Simulation summary

According to r²SCAN+rVV10, a (0001)-oriented rhombohedral Sr2RhCu surface in R3m has a surface energy γ of 0.37 J/m2.

According to r²SCAN+rVV10, monoclinic sodium trititanate (Na2Ti3O7) in P2_1/m has a magnetic moment per atom of 0.00 Bohr magnetons per atom.

At the DFT-HSE06 level, triclinic Ca5Dy3Mn3Ti5O24 in P1 (remark: 4f moments left out) shows a magnetic moment per atom of 0.30 Bohr magnetons per atom.

At the r²SCAN+rVV10 level, Ba3Y2O6 in Cmce shows a mass per unit volume of 5.60 g cm⁻³ and an E_coh of 6.25 eV per atom.

According to DFT-r2SCAN, a (10-1)-oriented monoclinic Hf5TaC6 surface in C2/m has a surface energy γ of 1.79 J/m2.

According to the study of adsorption in HSE06+D4 (starting from r²SCAN+rVV10's structures), a (110)-oriented orthorhombic silicon disulfide surface has a HSE06-D4 adsorption energy of CO of -0.17 eV.

According to DFT-r2SCAN, the (201) surface of RhPS in P213 (remark: may be polar) has a surface energy γ of 1.74 J/m2.

At the DFT-r2SCAN level, monoclinic La6CoPd2 in P2_1/c shows an E_form of -0.37 eV per atom.

At the DFT-r2SCAN level, a (112)-oriented scheelite erbium orthovanadate surface shows a surface energy γ of 1.08 J/m2.

According to DFT-r2SCAN, cubic TaNb6In in Pm-3 has a mass per unit volume of 9.58 g cm⁻³, an energy relative to competing phases of -17 meV per atom, an E_coh of 6.16 eV per atom and a density of states at the Fermi level of 0.73 per eV per atom.

At the DFT-r2SCAN level, tetragonal HfTaAl6 in P4/mmm shows a V/N of 16.3 Å³ per atom.

According to DFT-r2SCAN, Ga2AlAsTe3 in Cm has a G-modulus of 25 GPa and an E of 62 GPa.